First-principles data

compound  symmetry  method  magnetic moment [μB per atom]
Ti-Ni-Pt compound TiNiPt$_{2}$  I4/mmm  GGA-PBE  0.00
magnesium gallium boride (MgGaB$_{3}$)  R$\bar{3}$m  r²SCAN  0.00